Computed values

[r2SCAN meta-GGA] 4H-SiC [P63mc], B on C's site next to Ge on Si's site, in its lowest form at each charge (remark: not checked against measurements): lowest eigenvalue of the elastic dipole tensor in charge state 0 (positive for lattice expansion) = 4.5 eV, intermediate principal elastic dipole component, charge 0 (sign convention: positive = expansive) = 13.5 eV, highest principal component of the elastic dipole tensor, P_max (charge state 0, positive for expansion of the host) = 14.3 eV
[HSE06 hybrid DFT] HfO2 [Pca21], F on O's site next to Y on Hf's site, in its lowest form at each charge (remark: not checked against measurements): lowest principal value of the elastic dipole tensor for q = -2, EF = E_VBM (positive = expansive) = 7.9 eV, elastic dipole P_mid (intermediate eigenvalue, positive for outward expansion of the crystal), charge -2, EF = VBM = 12.4 eV, largest principal value of the elastic dipole tensor in charge state -2 with the Fermi level at the VBM (positive for lattice expansion) = 26.3 eV
[HSE06 hybrid DFT] α-Al2O3 [R-3c], Cl on O's site next to La on Al's site, in its lowest form at each charge (remark: not checked against measurements): lowest principal value of the elastic dipole tensor for q = +1, EF = E_VBM (positive = expansive) = 35.9 eV, elastic dipole P_mid (intermediate eigenvalue, positive for outward expansion of the crystal), charge +1, EF = VBM = 48.7 eV, largest principal value of the elastic dipole tensor in charge state +1 with the Fermi level at the VBM (positive for lattice expansion) = 54.0 eV
[r2SCAN meta-GGA] AlN, Zn replacing Al next to Y replacing Al, minimum-energy configuration at every charge state (remark: not checked against measurements): lowest principal value of the elastic dipole tensor for q = +1, EF = E_VBM (positive = expansive) = 16.9 eV, elastic dipole P_mid (intermediate eigenvalue, positive for outward expansion of the crystal), charge +1, EF = VBM = 20.0 eV, largest principal value of the elastic dipole tensor in charge state +1 with the Fermi level at the VBM (positive for lattice expansion) = 23.7 eV